DFT-r2SCAN gives LaCoZn2 (R3m) an average QTAIM atomic volume of La of 24.8 Å3, an average QTAIM atomic volume of Co of 17.9 Å3 and an average QTAIM atomic volume of Zn of 18.3 Å3.
DFT-r2SCAN gives PtZr2N (Cmcm) a main component Vzz of the EFG tensor at N of 0.60 ×10²¹ V/m², a ηQ(N) of 0.30, an abs(CQ) for N of 0.297 MHz and a maximum nitrogen nuclear quadrupole resonance (NQR) frequency of 0.245 MHz.